First-principles data

- solid C3H6Cl6Si3 (SMILES Cl[Si]1(Cl)C[Si](Cl)(Cl)C[Si](Cl)(Cl)C1), 2 formula units per primitive cell of the P1̄ molecular crystal: rev-vdW-DF2 mean Si–Cl bond distance 2.068 Å, mean Si–C bond distance 1.867 Å, shortest intermolecular chlorine–hydrogen contact distance 2.83 Å, intermolecular d_min(Cl···Cl) 3.51 Å, shortest intermolecular chlorine–carbon contact distance 3.72 Å